At the PBE+D3(BJ) level, a sheet of TiSeTe in P3m1 (1 layer) (remark: doubtful) shows an electron work function of 4.76 eV.
According to revPBE+D3(BJ), a (0001) slab of rhombohedral In₂O₃ (14.6 Å film) has an EA of 4.97 eV. Measurements on In2O3 (Ia-3) find an electron affinity of 4.45 eV.
According to DFT (PBEsol), Ti₃NbC₄ in Pmmm has an a-axis length of 3.070 Å, a cell parameter along the b axis of 4.335 Å and a unit-cell edge length c of 6.132 Å.
At the PET-OMAD-S (machine-learned potential) level, ZnMg₃Se₄ in P-43m shows a B_0 of 49 GPa.
According to vdW-DF-cx, a (10-10) slab of VTi₂CN₂ in P-3m1 (10.4 Å film) (remark: doubtful) has an electron work function of 3.65 eV.
At the PET-OMAD-S (machine-learned potential) level, GeSi₅ in P3m1 shows a formation enthalpy of 0.01 eV per atom.
At the revPBE level, the (11-20) surface of GaVC2 in P3m1 (8.4 Å film) shows an electron work function of 3.95 eV.
According to HSE06@PBE, neutral Ga on the In site (site 3 of 5) in GaIn₅P₆ in P3m1 (36-atom cell) has a theoretical maximum gap around the Fermi energy of 1.024 eV and a theoretical energy gap between occupied and unoccupied states of 1.024 eV.